pyrochroite MnO2H2 [P-3m1, no. 164] by DFT-r2SCAN => modulus of elasticity in shear 29 GPa, E-modulus 73 GPa
Ga2PbI6 [R3, no. 146] by r2SCAN+rVV10 => modulus of elasticity in shear 6 GPa, E-modulus 16 GPa
quadruple perovskite Mn4Cu3TmO12 by DFT-r2SCAN => modulus of elasticity in shear 115 GPa, E-modulus 296 GPa
Cd2Ag3Sr3 [Cmcm, no. 63] by DFT-r2SCAN => modulus of elasticity in shear 13 GPa, E-modulus 36 GPa
MgCl2O8 [P21/c, no. 14] by r2SCAN+rVV10 => modulus of elasticity in shear 24 GPa, E-modulus 60 GPa
La2Ba2Se5 [Cmce, no. 64] by DFT-r2SCAN => modulus of elasticity in shear 24 GPa, E-modulus 63 GPa
ordered Mg0.2Zn0.8O [P3m1, no. 156] by r2SCAN+rVV10 => modulus of elasticity in shear 42 GPa, E-modulus 116 GPa
Zr2CN [R-3m, no. 166] by DFT-r2SCAN => modulus of elasticity in shear 180 GPa, E-modulus 435 GPa
TaCo4Al3 [I4/mmm] by DFT-r2SCAN => modulus of elasticity in shear 119 GPa, E-modulus 297 GPa
RhLaO3 [Cmcm, no. 63] by DFT-r2SCAN => modulus of elasticity in shear 81 GPa, E-modulus 214 GPa
RuCaO4 [Pbcn, no. 60] by DFT-r2SCAN => modulus of elasticity in shear 22 GPa, E-modulus 61 GPa
In9Rh4Y11 [Cmmm, no. 65] by DFT-r2SCAN => modulus of elasticity in shear 37 GPa, E-modulus 96 GPa
6H-perovskite Ir2MgBa3O9 by DFT-r2SCAN => modulus of elasticity in shear 59 GPa, E-modulus 152 GPa
Hg3Ti5 [Cmmm, no. 65] by DFT-r2SCAN => modulus of elasticity in shear 40 GPa, E-modulus 108 GPa
Mg7Cd [P-6m2] by DFT-r2SCAN => modulus of elasticity in shear 24 GPa, E-modulus 61 GPa
Al5Mg3Sr4 [P63/mmc, no. 194] by r2SCAN+rVV10 => modulus of elasticity in shear 31 GPa, E-modulus 74 GPa
InK3Sb2 [Ibam, no. 72] by r2SCAN+rVV10 => modulus of elasticity in shear 7 GPa, E-modulus 18 GPa
Ni7Zr2 [C2/m, no. 12] by DFT-r2SCAN => modulus of elasticity in shear 81 GPa, E-modulus 213 GPa
SnGaSr [P63/mmc, no. 194] by r2SCAN+rVV10 => modulus of elasticity in shear 32 GPa, E-modulus 77 GPa
Hf3O [R-3c, no. 167] by DFT-r2SCAN => modulus of elasticity in shear 85 GPa, E-modulus 217 GPa
Nb3TiC4 [R-3m, no. 166] by DFT-r2SCAN => modulus of elasticity in shear 210 GPa, E-modulus 511 GPa
Pd3PtSe4 [P42/m] by DFT-r2SCAN => modulus of elasticity in shear 28 GPa, E-modulus 78 GPa
Yb2Zn17 [R-3m] by DFT-r2SCAN => modulus of elasticity in shear 49 GPa, E-modulus 124 GPa
Be3Zr2Si [Fmmm, no. 69] by DFT-r2SCAN => modulus of elasticity in shear 96 GPa, E-modulus 233 GPa